Computed values

According to DFT-PBEsol, the band of the Si-O stretch of OH bonded to Hf and Si (one mode per cell) at the reacting site after the step O-Hf(NEtMe)(OH)2* + H2O → O-Hf(OH)3* + HNEtMe (earlier: Hf(NEtMe)4 binds at O-H and loses NEtMe as HNEtMe, then H2O replaces the grafted group's NEtMe with OH, releasing HNEtMe (twice)) on hydroxylated (101) face of α-cristobalite SiO2 with 4.9 OH nm⁻² present as single silanols (1.6 nm² cell) (remark: not checked against measurements; the product may have lower forms) has an infrared intensity (per cell, field normal to the surface) of 34 km/mol.
At the rev-vdW-DF2 level, the band of the Si-Si stretch of SiH2 bonded to Cl and Si (mixed with the motion of the slab's own bonds; one mode per cell) at the reacting site after the step SiH3Cl(g) → SiH2Cl* + H* (at the two atoms of one dimer (bare Si and bare Si)) on clean Si(001)-2×1 (2.4 nm² cell) (remark: not checked against measurements; the product may have lower forms) shows an infrared intensity (per cell, field normal to the surface) of 0.3 km/mol.